{"formula": "monoclinic CoPd3Ni4", "sg": "Pm, no. 6", "case": "neutral nickel vacancy (site 4 of 4), supercell size: 32 atoms", "xc": "GGA-PBEsol", "mean outward relaxation of the nearest neighbours around the defect [Å]": -0.013, "largest displacement of a host atom [Å]": 0.109}
{"formula": "hexagonal Zr3V2Ge3", "sg": "P6_3/mcm, no. 193", "case": "neutral vanadium vacancy, supercell size: 32 atoms", "xc": "r²SCAN", "mean outward relaxation of the nearest neighbours around the defect [Å]": 0.023, "largest displacement of a host atom [Å]": 0.026}
{"formula": "trigonal Zr3TiSeTe7", "sg": "P3m1, no. 156", "case": "neutral antisite selenium on the tellurium sublattice (site 7 of 7), supercell size: 36 atoms", "xc": "r²SCAN+D3(BJ)", "mean outward relaxation of the nearest neighbours around the defect [Å]": -0.118, "largest displacement of a host atom [Å]": 0.118}
{"formula": "monoclinic HfTiSe3Te", "sg": "Pm, no. 6", "case": "neutral hafnium vacancy, supercell size: 24 atoms", "xc": "r²SCAN+D3(BJ)", "remark": "doubtful: the cell, or its vacuum, may be too small for this result", "mean outward relaxation of the nearest neighbours around the defect [Å]": -0.002, "largest displacement of a host atom [Å]": 0.536}
{"formula": "Ti2Au", "sg": "I4/mmm", "case": "neutral Ti vacancy, 27-atom cell", "xc": "r²SCAN", "mean outward relaxation of the nearest neighbours around the defect [Å]": -0.053, "largest displacement of a host atom [Å]": 0.270}
{"formula": "monoclinic Sr6Sn2O", "sg": "P2_1/c, no. 14", "case": "neutral strontium vacancy (site 2 of 3), supercell size: 36 atoms", "xc": "GGA-PBEsol", "mean outward relaxation of the nearest neighbours around the defect [Å]": 0.139, "largest displacement of a host atom [Å]": 0.820}
{"formula": "hexagonal SrIr2In9", "sg": "P6/mmm, no. 191", "case": "neutral antisite indium on the iridium sublattice, supercell size: 36 atoms", "xc": "r²SCAN", "mean outward relaxation of the nearest neighbours around the defect [Å]": 0.229, "largest displacement of a host atom [Å]": 0.816}
{"formula": "tetragonal BaTiNiAs2", "sg": "I-4m2, no. 119", "case": "neutral antisite nickel on the titanium sublattice, supercell size: 25 atoms", "xc": "r²SCAN", "mean outward relaxation of the nearest neighbours around the defect [Å]": -0.088, "largest displacement of a host atom [Å]": 0.108}